In7Sn (space group Fm-3m) by r2SCAN → volume 26.3 Å³ per atom
Sc6Ru5Ag (space group Immm) by r2SCAN → bulk modulus 140 GPa